Compound & Space group & System & Functional & Remark & Result & experiment \\
\hline
TiSn4S10 & - & Cl substituting for S (site 1 of 5) in a sheet, 5% Cl & PBEsol & - & height between the outermost atoms 3.058 Å; mean distance from the doped site to its 3 nearest neighbours 2.665 Å; change in area per atom 1.076 % & - \\
Zr$_{2}$GeSiO$_{8}$ & Pm & - & PBE0@PBE & - & calculated band gap 5.04 eV & - \\
Rb3Cr2Cl9 & P63/mmc & W substituting for Cr, 1 in 4 & PBEsol & - & largest spin moment on one atom 2.546 μB & - \\
Na$_{4}$SiGeSO$_{5}$ & Cm & - & SevenNet-l3i5 (machine-learned potential) & - & transverse speed of sound in a polycrystal 2.835 km/s; elastic Debye temperature 376.0 K & - \\
NaLaOSe & R3m & - & HSE06@PBE & - & calculated smallest direct gap 2.995 eV & - \\
Al$_{3}$P$_{2}$As & P3m1 & neutral missing P atom (site 1 of 2), 24-atom simulation cell & PBE0 & doubtful & calculated widest gap near the Fermi level 0.674 eV; net spin moment of the cell 0.500 μB; largest spin moment on one atom 0.037 μB & - \\
full-Heusler Co$_{2}$MnGa & - & - & PBE & - & lattice constant a 5.716 Å & a = 5.767 Å (Heusler) \\
(010) LuScAlN$_{3}$ surface & Imm2 & film thickness 9.0 Å & LDA & - & surface energy 1.21 J/m² & - \\